r2SCAN on r2SCAN+rVV10 geometries run on p(2×2) asymmetric-dimer phase of clean Si0.5Ge0.5(100), surface Si atom (bonded to Si and Ge, and to O of the adsorbate; 0.6 Å below the adsorbate-free surface's top heavy atom) beside reacted O3 (split into 3 × O (on Si)), adsorbed at an areal density of 0.82/nm² (remark: one random arrangement of the alloy; other products may be lower) finished: Bader atomic charge q(Si) in the electronic ground state = 0.83 e
r2SCAN on r2SCAN+rVV10 geometries run on clean β-Si3N4(10-10) slab, surface Si atom (bonded to 3 N; 0.2 Å below the adsorbate-free surface's top heavy atom; Si-N 1.64 to 1.67 Å) beside reacted SiCl4 (split into Cl2Si (on N) and 2 × Cl (on Si)), adsorbed at an areal density of 0.76/nm² (remark: other products may be lower) finished: Bader atomic charge q(Si) in the electronic ground state = 2.96 e, q_Bader(Si) with the core hole (hole charge included) = 2.78 e
r2SCAN on r2SCAN+rVV10 geometries run on hydrogen-passivated Si(110) surface with one H per outermost Si atom, surface Si atom (bonded to H and 3 Si; 2.0 Å below the adsorbate-free surface's top heavy atom) beside intact adsorbed RuO4, adsorbed at an areal density of 0.80/nm² (remark: at best metastable, as a reacted form is lower; a bond of the surface opens) finished: Bader atomic charge q(Si) in the electronic ground state = 0.46 e, q_Bader(Si) with the core hole (hole charge included) = -0.78 e
r2SCAN on r2SCAN+rVV10 geometries run on (101) face of alpha-cristobalite SiO2 with 2.4 O-bound trimethylsilyl groups and 2.4 OH groups per square nanometre, surface Si atom (bonded to O and 2 C, and to Si of the adsorbate; 1.4 Å below the adsorbate-free surface's top heavy atom) beside reacted SiH2 (turned into CH5Si (with CH3 from the slab, on Si)), adsorbed at an areal density of 0.61/nm² (remark: one of several forms of this termination; other products may be lower) finished: Bader atomic charge q(Si) in the electronic ground state = 2.18 e, q_Bader(Si) with the core hole (hole charge included) = 1.34 e
r2SCAN on r2SCAN+rVV10 geometries run on clean (010)-oriented NiSi surface (Pnma convention, b shorter than a and c), Si atom (bonded to 2 F, and to 2 Si of the surface) of intact adsorbed SiF2, adsorbed at an areal density of 0.89/nm² (remark: the thin slab distorts; the surface is metastable, as it has a lower form; at best metastable, as a reacted form is lower) finished: Bader atomic charge q(Si) in the electronic ground state = 1.59 e, q_Bader(Si) with the core hole (hole charge included) = 0.91 e, change in adsorbate Bader electron population from the ground state to the core-hole state (overestimates electron transfer) = 1.52
r2SCAN on r2SCAN+rVV10 geometries run on Ru(0001), with a quarter layer of O in hcp hollows (2×2), Si atom (bonded to O and 3 C) of intact adsorbed SiMe3(OH), coverage 0.99 per nm² (remark: the hole is probably overscreened in this small cell) finished: q_Bader(Si) with the core hole (hole charge included) = 2.20 e, change in adsorbate Bader electron population from the ground state to the core-hole state (overestimates electron transfer) = 0.26
r2SCAN run on Nb2N (space group P-31m, No. 162), single additional Si atom, occupying a N site after displacing its N atom finished: net Bader charge of silicon = -1.20 e, local magnetic moment on Si = 0 μ_B, Ω_rel = 17.4 Å^3, shortest silicon-niobium distance = 2.35 angstrom